Computed values

[DFT-r2SCAN] orthorhombic Hf1 Mo1 Nb2 [Immm]: bulk modulus = 167 GPa